Calculations on a neutral La vacancy in LaZn3Si2 [P6/mmm] (36-atom cell) with GGA-PBEsol yield a density of states within about 0.4 eV of the Fermi level of 0.399 states/eV per atom.
With GGA-PBEsol, we obtain for Fe2Co6PdPtNi6 [I-42m] a density of states within about 0.4 eV of the Fermi level of 1.094 states/eV per atom, a spin polarisation near the Fermi level of -57.04 %, a largest spin moment on one atom of 2.630 μB and an energy of mixing from FeCo3PtNi3 and FeCo3PdNi3 in the P-4m2 structure of -2.113 meV/atom.